DFT results

## Pt9Ag17Sn (R3m)
r²SCAN results
shear modulus: 45 GPa
modulus of elasticity: 122 GPa